Q: What does r2SCAN+rVV10 give for a two-dimensional crystal of Ge2ZrF8 in C2/m (number of layers: 2)?
A: The valence band maximum below the vacuum level is 7.32 eV.

Task: estimate the SevenNet-l3i5 (machine-learned potential) result for the (100) surface of MoPd7 in I4/mmm (3.9 Å film).
Answer: surface energy per unit area 1.39 J/m^2

Q: What does PBEsol give for IrCo6Ni5 in Immm?
A: The E_form is 0.02 eV/atom.

Task: estimate the LDA result for Bi3SbS2Te4 in P1.
Answer: calculated maximum bandgap in the neighbourhood of the Fermi energy 0.328 eV and calculated occupied-unoccupied gap 0.328 eV